La4Al3Ga (space group Cm) by DFT (r2SCAN) (remark: doubtful: the cell and its end members may not have kept one structure) → alloy formation enthalpy from the Cmcm parent compounds LaGa and LaAl -1.282 meV atom⁻¹
ordered LaAl0.25Ga0.75 (space group Cm) by MACE-MPA-0 (machine-learned potential) (remark: doubtful: the cell and its end members may not have kept one structure) → alloy formation enthalpy from the Cmcm parent compounds LaGa and LaAl -0.825 meV atom⁻¹